With r2SCAN+rVV10, we obtain for Mn2VS4 in P21/m a computed bandgap energy of 0.00 eV.